Formula & Symmetry & Theory & Remark & Energy relative to the P2/c order [meV/atom] \\
\hline
InTaO4 & C2 & LC-ωPBE & doubtful: it includes the strain energy of another functional's geometry & 44.02 \\